Calculations on a neutral copper-on-indium antisite defect (next to 12 Cu and 4 In) in HfCu$_{8}$In$_{3}$ (P1, No. 1) (36-atom cell, from the pure elements) with HSE (remark: doubtful: it includes the strain energy of another functional's geometry) yield a formation energy of -0.03 eV.
With r²SCAN, we obtain for a neutral cobalt-on-aluminum antisite defect (next to 10 Al and 1 Fe) in FeCoAl$_{12}$ (Amm2, No. 38) (28-atom cell, from the pure elements) a formation energy of -0.99 eV.
Calculations on a neutral tungsten-on-scandium antisite defect in Ra$_{2}$ScWO$_{6}$ (Fm$\bar{3}$m, No. 225) (40-atom cell, from the pure elements) with HSE (remark: doubtful: it includes the strain energy of another functional's geometry) yield a formation energy of 6.37 eV.
With GGA-PBEsol, we obtain for a neutral phosphorus monovacancy (site 1 of 5) in In$_{3}$Al$_{3}$P$_{5}$Sb (Cm, No. 8) (36-atom cell, from the pure elements) a formation energy of 3.66 eV.
Calculations on a neutral yttrium monovacancy (site 2 of 2) in CaY$_{2}$HfP$_{4}$ (P2/m, No. 10) (32-atom cell, from the pure elements) with r2SCAN+SOC (remark: doubtful: it includes the strain energy of another functional's geometry) yield a formation energy of 7.69 eV.
Calculations on a neutral sulfur-on-lead antisite defect (site 6 of 6) in Pb$_{3}$S$_{2}$Se (Cm, No. 8) (36-atom cell, from the pure elements) with PET-OMAD-S (machine-learned potential) yield a formation energy of 1.99 eV.
Calculations on a neutral manganese-on-palladium antisite defect in MnPd$_{2}$Ga (I4/mmm, No. 139) (32-atom cell, from the pure elements) with r²SCAN yield a formation energy of 0.94 eV.
With r2SCAN+D4, we obtain for a neutral oxygen monovacancy (next to 1 Cd, 1 Mg and 2 Zn) in MgCdZn$_{4}$O$_{6}$ (P3, No. 143) (36-atom cell, from the pure elements) a formation energy of 4.12 eV.
With TM, we obtain for a neutral Zn-on-Mg antisite in MgZn5S5Te (P3m1) (48-atom cell, from the pure elements) (remark: doubtful: it includes the strain energy of another functional's geometry) a formation energy of 1.39 eV.
With GGA-PBEsol, we obtain for a neutral Al vacancy in FeAl2 (Fddd) (48-atom cell, Fe-rich) a formation energy of 2.24 eV.
Calculations on a neutral indium monovacancy in Y$_{3}$Rh$_{2}$AgIn$_{3}$ (P31m, No. 157) (27-atom cell, from the pure elements) with GGA-PBEsol yield a formation energy of 1.16 eV.
Calculations on a neutral copper-on-lanthanum antisite defect in La$_{2}$PdCu$_{3}$As$_{4}$ (P$\bar{4}$m2, No. 115) (30-atom cell, from the pure elements) with r²SCAN yield a formation energy of 4.87 eV.
With optB88-vdW, we obtain for a neutral lanthanum-on-indium antisite defect in SrLaAuIn (F$\bar{4}$3m, No. 216) (32-atom cell, from the pure elements) (remark: doubtful: it includes the strain energy of another functional's geometry) a formation energy of 2.29 eV.
With r2SCAN+SOC, we obtain for a neutral missing ruthenium atom (v_Ru) (site 3 of 4) in tetragonal Ru4IrNiAl6 (P4mm, No. 99) (48-atom cell, μi = μi(pure element)) (remark: doubtful: it includes the strain energy of another functional's geometry) a formation energy of 1.55 eV.
Calculations on a neutral aluminum monovacancy (site 1 of 2) in TaRu$_{5}$Al$_{4}$ (P$\bar{1}$, No. 2) (30-atom cell, from the pure elements) with HSE (remark: doubtful: it includes the strain energy of another functional's geometry) yield a formation energy of 5.83 eV.
With r²SCAN, we obtain for a neutral N interstitial in Sc6Ga2O (Fm-3m) (36-atom cell, from the pure elements) a formation energy of -5.42 eV.
With HSE, we obtain for a neutral Fe vacancy (site 1 of 5) in Fe4Ni3 (P-1) (28-atom cell, Fe-rich) (remark: doubtful: it includes the strain energy of another functional's geometry) a formation energy of 1.18 eV.
Calculations on a neutral phosphorus monovacancy in MgMnVP$_{2}$O$_{8}$F$_{2}$ (P$\bar{1}$, No. 2) (30-atom cell, from the pure elements) with HSE (remark: doubtful: it includes the strain energy of another functional's geometry) yield a formation energy of 10.71 eV.
With GGA-PBEsol, we obtain for a neutral Y interstitial in Y8C3NS4 (R-3m) (32-atom cell, from the pure elements) a formation energy of 5.91 eV.
With rev-vdW-DF2, we obtain for a neutral titanium-on-tantalum antisite defect in TiTa$_{2}$NbMo$_{4}$ (R$\bar{3}$m, No. 166) (32-atom cell, from the pure elements) (remark: doubtful: it includes the strain energy of another functional's geometry) a formation energy of 0.36 eV.
Calculations on a neutral aluminum monovacancy (site 3 of 3) in ordered Ga$_{0.5}$Al$_{0.5}$As (P3m1, No. 156) (36-atom cell, from the pure elements) with r²SCAN yield a formation energy of 4.44 eV.
Calculations on a neutral indium monovacancy (site 3 of 3) in MgSc$_{4}$In$_{3}$ (Pmma, No. 51) (32-atom cell, from the pure elements) with HSE (remark: doubtful: it includes the strain energy of another functional's geometry) yield a formation energy of 2.26 eV.
Calculations on a neutral copper interstitial in Au$_{8}$CuGe$_{2}$ (C2/m, No. 12) (33-atom cell, from the pure elements) with r²SCAN (remark: doubtful: the cells may differ in a second way, such as a distortion that only some of them made, so their differences needn't come from the stated change) yield a formation energy of 0.41 eV.
Calculations on a neutral P interstitial in In8P7As (Pmmm) (32-atom cell, from the pure elements) with GGA-PBEsol yield a formation energy of 0.78 eV.
Calculations on a neutral germanium monovacancy (site 2 of 9) in Ge$_{9}$Si$_{2}$C (P3m1, No. 156) (48-atom cell, from the pure elements) with DFT-LDA (remark: doubtful: it includes the strain energy of another functional's geometry) yield a formation energy of 3.09 eV.
With MACE-MPA-0 (machine-learned potential), we obtain for a neutral lanthanum monovacancy in La$_{2}$YO$_{3}$ (P$\bar{3}$m1, No. 164) (24-atom cell, from the pure elements) a formation energy of 1.95 eV.
Calculations on a neutral Br vacancy (site 1 of 2) in Cu2HgBr3I (Cm) (35-atom cell, from the pure elements) with r2SCAN+D4 (remark: doubtful: it includes the strain energy of another functional's geometry) yield a formation energy of 1.87 eV.
Calculations on a neutral arsenic monovacancy (next to 1 As, 2 Au and 1 Ni) in NiAu$_{3}$As$_{8}$ (R$\bar{3}$, No. 148) (24-atom cell, from the pure elements) with HSE (remark: doubtful: it includes the strain energy of another functional's geometry) yield a formation energy of 1.33 eV.
Calculations on a neutral lithium interstitial defect in Mg$_{2}$RuFeO$_{6}$ (R3, No. 146) (40-atom cell, from the pure elements) with SCAN+rVV10 (remark: doubtful: it includes the strain energy of another functional's geometry) yield a formation energy of -2.19 eV.
Calculations on a neutral copper monovacancy (site 2 of 3) in LaNi$_{6}$Cu$_{6}$ (C2/m, No. 12) (26-atom cell, from the pure elements) with GGA-PBEsol yield a formation energy of 1.28 eV.
Calculations on a neutral Zr-on-Ti antisite in MgZr2Ti (P4/mmm) (36-atom cell, from the pure elements) with r2SCAN+D3(BJ) (remark: doubtful: it includes the strain energy of another functional's geometry) yield a formation energy of 0.13 eV.
Calculations on a neutral palladium monovacancy (next to 8 Pd and 4 Ta) in TaPd$_{7}$ (C2/m, No. 12) (32-atom cell, Pd-rich) with r²SCAN yield a formation energy of 1.70 eV.